Calculations on monoclinic LiMo2O4 (P21, No. 4) with r²SCAN+U yield a total magnetic moment per atom of 0.7 μ_B/atom.
Calculations on monoclinic Ta2V2CrOs3 (Pm, No. 6) with DFT-r2SCAN yield a formation energy of -0.2 eV atom⁻¹.
With r²SCAN+rVV10, we obtain for O3-NaTiS2 (remark: the magnetic order is undecided) a total magnetic moment per atom of 0.0 μ_B/atom.
With DFT-r2SCAN, we obtain for monoclinic SrLaVTcO6 (P21, No. 4) a calculated minimum direct band gap of 0.49 eV.
With r²SCAN+U, we obtain for MnScF6 (C2/m) (remark: the magnetic order is undecided) a maximum local moment m_max of 3.31 μB, a volume magnetization μ_0M of 0.31 T and an energy of the lowest non-ferromagnetic order relative to the ferromagnetic state of 0.0 meV per magnetic atom.
With DFT-PBE, we obtain for rhombohedral Cs2LiAl3F12 (R-3m, No. 166) a formation energy of -3.4 eV atom⁻¹.
With DFT-r2SCAN, we obtain for Mn3Ru2RhSi3 (Amm2) a total magnetic moment per atom of 1.4 μ_B/atom.
With DFT-r2SCAN, we obtain for monoclinic Fe3Co3Si4 (C2/m, No. 12) a total magnetic moment per atom of 0.7 μ_B/atom.
Calculations on trigonal BiCuS2 (P3m1, No. 156) with DFT-r2SCAN yield a total magnetic moment per atom of 0.0 μ_B/atom.
With DFT-r2SCAN, we obtain for tetragonal Ni5Al4Si6 (I4/mmm, No. 139) a formation energy of -0.5 eV atom⁻¹.
With r²SCAN+U, with Eu²⁺ and U = 5 eV, we obtain for Eu2SiO4 (P21/m) a lowest empty 4f level in r2SCAN+U of 12.8 eV and a position of the highest occupied 4f level (r2SCAN+U) of 2.3 eV.
Calculations on monoclinic Rb9Te10 (P2/m, No. 10) with r²SCAN+rVV10 (remark: the magnetic order is undecided) yield a maximum local moment m_max of 0.07 μB, a volume magnetization μ_0M of 0.01 T, a Fermi-level spin polarization magnitude of 34 % and an energy of the lowest non-ferromagnetic order relative to the ferromagnetic state of 1 meV per magnetic atom.
With optB86b-vdW, we obtain for orthorhombic SiH2F2 (Fmm2, No. 42) a formation energy of -1.6 eV atom⁻¹.
Calculations on orthorhombic U2Ir3Si5 (Ibam, No. 72) with DFT-r2SCAN yield a total magnetic moment per atom of 0.0 μ_B/atom.
Calculations on rhombohedral Cs2Os2O9 (R-3m, No. 166) with DFT-r2SCAN yield a formation energy of -1.2 eV atom⁻¹.
With DFT-r2SCAN, we obtain for cubic Na2In3 (P4132, No. 213) a formation energy of -0.2 eV atom⁻¹.
With DFT-r2SCAN, we obtain for Ga5Al4As5Te6 (C2) a total magnetic moment per atom of 0.0 μ_B/atom.
With DFT-PBE, we obtain for Rb2LiDyBr6 (Fm-3m) (remark: 4f levels left out) a calculated energy gap of 4.2 eV.
Calculations on KYPb (F-43m) with DFT-HSE06 yield a formation energy of -0.1 eV atom⁻¹.
Calculations on hexagonal BaInO2Cl (P63/mmc, No. 194) with DFT-r2SCAN yield a total magnetic moment per atom of 0.0 μ_B/atom.
With PBEsol, Reuss's bound at 300 K, we obtain for BaBe3O4 (P-62c) a PBEsol-calculated K_Reuss at room temperature of 134 GPa.
Calculations on trigonal Ni3ZnAl2 (P-3m1, No. 164) with DFT-r2SCAN yield a formation energy of -0.5 eV atom⁻¹.
Calculations on rhombohedral Ca4MnS5 (R-3m, No. 166) with r²SCAN+rVV10 yield a volume of 22 Å³ per atom.
Calculations on cubic Ba3InO (Pm-3m, No. 221) with r²SCAN+rVV10 yield a calculated energy gap of 0.0 eV.